Computed values

crystal, system, method, remark, result
a-In–Ga–Zn–O with cation ratio In:Ga:Zn = 2:2:1, "O atom (bonded to 2 In, 1 Ga and 1 Zn at 2.02 to 2.20 Å), pristine structure from quench run 7", LAK on r²SCAN geometries, such values missed their lab check; a learned potential made the glass, quadrupole coupling C_Q of ¹⁷O 2.73 MHz
decomposition of the SiH adsorbate to H and Si adatoms on rhodium (211), -, optB88-vdW//rev-vdW-DF2, not checked against measurements, reaction energy (each species adsorbed separately) -0.33 eV